First-principles data

[r2SCAN meta-GGA] zirconium dialuminide (space group P6/mmm): DOS within ~0.2 eV of E_F = 0.357 states/eV per atom, average electron speed at the Fermi level = 6.845 10⁵ m/s
[MACE-MPA-0 (machine-learned potential)] PtPdIn (space group C2/m): bulk modulus B_0 = 140 GPa
[GGA-PBEsol] lithium aluminum ditelluride (space group I4/mcm): atomic volume = 25.8 A^3/atom
[GGA-PBEsol] Zn3Zr2TiN6 (space group P31m): isotropic aggregate V_P = 6.989 km/s, polycrystalline transverse sound velocity = 3.627 km/s, Debye characteristic temperature from elastic data = 534.5 K
[HSE06 hybrid DFT] molybdenum (space group Im-3m), -1.5% uniaxial strain along [001]: theoretical band-gap energy = 0.00 eV; vs observed: unstrained Mo (Im-3m): band gap = 0 eV (a metal, no gap)
[GGA-PBEsol] Tl2VF6 (space group Fm-3m), -0.8% uniaxial strain along [111]: magnetic moment = 0.11 μB per atom
[GGA-PBEsol] MgHgZn2Te4 (space group I-42m): hole effective mass m_h* harmonically averaged over directions = 0.190 m_0, modulus of rigidity (Hill average) = 17.10 GPa, E_Hill = 45.42 GPa, stiffness matrix element C11 = 56.99 GPa, stiffness matrix element C12 = 36.25 GPa, stiffness matrix element C13 = 37.01 GPa
[HSE06 hybrid DFT] Nb2CoIr (space group P4/mmm): atomic volume = 14.7 A^3/atom
[SevenNet-0 (machine-learned potential)] YLaPdCu (space group F-43m): isotropic aggregate V_P = 3.408 km/s, polycrystalline transverse sound velocity = 1.260 km/s, Debye characteristic temperature from elastic data = 149.6 K
[GGA-PBEsol] KCl2 (space group I4/mmm), on the lattice of RbCl2: lowest zone-centre optic mode frequency (negative when imaginary) = 30.75 cm^-1
[r2SCAN meta-GGA] CaMnF6 (space group R-3m) (remark: without LO-TO splitting): highest Γ-point phonon frequency = 648 cm^-1
[PET-OMat-S (machine-learned potential)] Cu2HgZrSe2Te2 (space group Fmm2), +2% biaxial strain in the (100) plane, other dimensions held: lowest zone-centre optic mode frequency (negative when imaginary) = 28.20 cm^-1
[PBEsol+D3(BJ)] alpha-nitrogen (N), at 3 GPa (remark: doubtful: the result may have an error that comes from the set-up or the analysis): lowest zone-centre optic mode frequency (negative when imaginary) = 10.39 cm^-1
[vdW-DF2] Y2LuAlO (space group P4/mmm): atomic volume = 22.0 A^3/atom
[SevenNet-0 (machine-learned potential)] Y2Rh (space group Fm-3m): modulus of rigidity (Hill average) = 15.29 GPa, E_Hill = 43.02 GPa, Hill-averaged Poisson ratio = 0.407, isotropic aggregate V_P = 4.086 km/s, polycrystalline transverse sound velocity = 1.621 km/s, Debye characteristic temperature from elastic data = 182.9 K
[GGA-PBEsol] K2NiF4-type dibarium stannate, +3% uniaxial strain along [100] (remark: without LO-TO splitting): highest Γ-point phonon frequency = 618 cm^-1